DFT results

compound & space group & functional & result \\
\hline
CuS2Ta & P63mc, no. 186 & DFT-r2SCAN & density of states at the Fermi level with spin-orbit coupling 0.02 per eV per atom; atomisation energy per atom including spin-orbit effects 5.22 eV per atom \\
Pt3Si2 & Cmcm, no. 63 & DFT-r2SCAN & density of states at the Fermi level with spin-orbit coupling 0.31 per eV per atom; atomisation energy per atom including spin-orbit effects 5.58 eV per atom \\
Ga2In2IrSr & Pmma, no. 51 & DFT-r2SCAN & density of states at the Fermi level with spin-orbit coupling 0.24 per eV per atom \\
InIrRuY2 & Imm2, no. 44 & DFT-r2SCAN & density of states at the Fermi level with spin-orbit coupling 0.49 per eV per atom \\
Fe3Ni2Pt2 & C2/m & DFT-r2SCAN & density of states at the Fermi level with spin-orbit coupling 0.65 per eV per atom; atomisation energy per atom including spin-orbit effects 4.93 eV per atom \\
Ca2Ge3Ir4Mn & P-4m2, no. 115 & DFT-r2SCAN & density of states at the Fermi level with spin-orbit coupling 0.38 per eV per atom \\
AuTeSe & P3m1 & r²SCAN+rVV10 & density of states at the Fermi level with spin-orbit coupling 0.41 per eV per atom \\
MoCrIr6 & P-6m2 & DFT-r2SCAN & density of states at the Fermi level with spin-orbit coupling 0.65 per eV per atom \\
La2Ag2Sn & Immm & DFT-r2SCAN & density of states at the Fermi level with spin-orbit coupling 0.78 per eV per atom \\
Mn2NaTe4 & R-3m, no. 166 & r²SCAN+rVV10 & density of states at the Fermi level with spin-orbit coupling 0.25 per eV per atom \\
Mg3HfIn4 & I4/mmm & DFT-r2SCAN & density of states at the Fermi level with spin-orbit coupling 0.40 per eV per atom \\
CaScSn6 & P4/mmm & DFT-r2SCAN & density of states at the Fermi level with spin-orbit coupling 0.42 per eV per atom \\
GeIrMgRh & F-43m, no. 216 & DFT-r2SCAN & density of states at the Fermi level with spin-orbit coupling 0.37 per eV per atom \\
Al20Cr2U & Fd-3m, no. 227 & DFT-r2SCAN & density of states at the Fermi level with spin-orbit coupling 0.45 per eV per atom \\
Au2Cu3La & P6/mmm, no. 191 & DFT-r2SCAN & density of states at the Fermi level with spin-orbit coupling 0.50 per eV per atom \\
Ba2PdPt3Ge4 & P-4m2 & DFT-r2SCAN & density of states at the Fermi level with spin-orbit coupling 0.47 per eV per atom \\
BaBi3Mg & Pbcm, no. 57 & r²SCAN+rVV10 & density of states at the Fermi level with spin-orbit coupling 0.46 per eV per atom \\
Au5ScY4 & P4/mmm, no. 123 & DFT-r2SCAN & density of states at the Fermi level with spin-orbit coupling 0.50 per eV per atom \\
Pd3PtAs2 & Cmc21 & DFT-r2SCAN & density of states at the Fermi level with spin-orbit coupling 0.31 per eV per atom \\
Au2PtZn3 & P4/mmm, no. 123 & DFT-r2SCAN & density of states at the Fermi level with spin-orbit coupling 0.31 per eV per atom \\
CaLa2Te2 & P4/mbm, no. 127 & r²SCAN+rVV10 & density of states at the Fermi level with spin-orbit coupling 0.84 per eV per atom \\
In4Ir2Zr5 & Pbam, no. 55 & DFT-r2SCAN & density of states at the Fermi level with spin-orbit coupling 0.25 per eV per atom \\
Ti2Ta2Mo3 & C2/m & DFT-r2SCAN & density of states at the Fermi level with spin-orbit coupling 1.05 per eV per atom \\
BaBr5Pt & C2/c, no. 15 & r²SCAN+rVV10 & density of states at the Fermi level with spin-orbit coupling 0.03 per eV per atom \\